1L-SnS (SnS-type), initially polar structure relaxed at -2% armchair strain and fixed zigzag cell length by r2SCAN+rVV10 (remark: not checked against measurements) -> 2D stress σ along the armchair direction (σ > 0 for tension) -0.31 N/m, 2D normal stress along the zigzag axis (tension positive, compression negative) -0.33 N/m